Computed values

hydroxylated m-HfO2 (001) surface, bridging OH density 7.6 nm⁻², following replacement of 0.9 OH nm⁻² by Br, reaction OH(surface) + HBr(g) → Br(surface) + H2O(g), cell area 1.05 nm² by rev-vdW-DF2//r2SCAN+rVV10 (remark: not checked against measurements) => average ΔE of reaction over the coverage range from zero to the present coverage -0.06 eV
partially I-substituted Si(111):H (one H per top Si atom, 2.6 H nm⁻² exchanged for I), reaction H(surface) + 1/2 I2(g) → I(surface) + 1/2 H2(g), cell area 1.15 nm² by RPBE//r2SCAN+rVV10 (remark: r2SCAN+rVV10 missed its lab check on metals) => average ΔE of reaction over the coverage range from zero to the present coverage -0.70 eV
initially bare α-MoO3(010), after adsorbing 7.0 HF per nm², reaction HF(g) → HF(surface, split or whole), 1.29 nm² cell by r2SCAN+rVV10 (remark: not checked against measurements; a rebuilt layer, which a real surface needn't reach; the slab may be too thin) => average ΔE of reaction over the coverage range from zero to the present coverage -0.58 eV, average reaction energy from 5.4 per nm² to this coverage -0.72 eV
initially bare wurtzite ZnO(10-10) slab with 6.0 adsorbed HCl per nm², reaction HCl(g) → HCl(surface, split or whole), cell area 1.34 nm² by rev-vdW-DF2//r2SCAN+rVV10 (remark: not checked against measurements) => average ΔE of reaction over the coverage range from zero to the present coverage -1.81 eV, average reaction energy from 4.5 per nm² to this coverage -1.11 eV
fluorinated α-Al2O3(0001) [15.3 bridging F nm⁻², 4.4 O nm⁻² → 2 F each], reaction O(surface) + 2 HF(g) → 2 F(surface) + H2O(g), cell area 1.37 nm² by HSE06//r2SCAN+rVV10 (remark: not checked against measurements; a rebuilt layer, which a real surface needn't reach) => average ΔE of reaction over the coverage range from zero to the present coverage -0.62 eV, average reaction energy from 2.9 per nm² to this coverage -0.99 eV
α-cristobalite SiO2(101) bearing 4.9 single silanols per nm², after substitution of 3.7 OH per nm² by Cl, reaction OH(surface) + HCl(g) → Cl(surface) + H2O(g), cell area 1.63 nm² by rev-vdW-DF2//r2SCAN+rVV10 (remark: not checked against measurements) => average ΔE of reaction over the coverage range from zero to the present coverage 0.17 eV, average reaction energy from 2.5 per nm² to this coverage 0.18 eV
rearranged OH-terminated amorphous InGaZnO4 after adsorption of 3.4 HF/nm², reaction HF(g) → HF(surface, split or whole), cell area 1.16 nm² by RPBE//r2SCAN+rVV10 (remark: not checked against measurements; a rebuilt layer, which a real surface needn't reach; one patch of a glass that a learned potential made) => average ΔE of reaction over the coverage range from zero to the present coverage -0.75 eV, average reaction energy from 1.7 per nm² to this coverage -0.40 eV
initially bare Ni(100), after adsorbing 1.0 N per nm², reaction 1/2 N2(g) → N(surface), 0.96 nm² cell by r2SCAN+rVV10 (remark: this method missed its lab check; its electronic state is in doubt) => average ΔE of reaction over the coverage range from zero to the present coverage -1.19 eV
Si0.5Ge0.5(100), with OH on each dimer's Si and H on its Ge, on alternate sides of the row, after replacing 0.8 OH per nm² by Cl, reaction OH(surface) + 1/2 Cl2(g) → Cl(surface) + 1/2 O2(g) + 1/2 H2(g), cell area 1.23 nm² by RPBE//r2SCAN+rVV10 (remark: r2SCAN+rVV10 missed its lab check on metals; one random arrangement of the alloy) => average ΔE of reaction over the coverage range from zero to the present coverage 1.20 eV
initially bare Pt(111), after adsorbing 7.5 O per nm², reaction H2O(g) → O(surface) + H2(g), 0.80 nm² cell by rev-vdW-DF2//r2SCAN+rVV10 (remark: r2SCAN+rVV10 missed its lab check; a rebuilt layer, which a real surface needn't reach; r2SCAN+rVV10's magnetism here may be an artefact) => average ΔE of reaction over the coverage range from zero to the present coverage 1.39 eV
initially bare diamond(100), with symmetric dimers (2×1), after adsorbing 7.9 H per nm², reaction H(g) → H(surface), 1.01 nm² cell by r2SCAN+rVV10 (remark: this method missed its lab check on metals; r2SCAN+rVV10's magnetism here may be an artefact) => average ΔE of reaction over the coverage range from zero to the present coverage -4.40 eV
hydroxylated h-La2O3(0001) (rearranged, surface OH) after OH → Br substitution at 0.8 nm⁻², reaction OH(surface) + HBr(g) → Br(surface) + H2O(g), cell area 1.20 nm² by HSE06//r2SCAN+rVV10 (remark: not checked against measurements) => average ΔE of reaction over the coverage range from zero to the present coverage -1.58 eV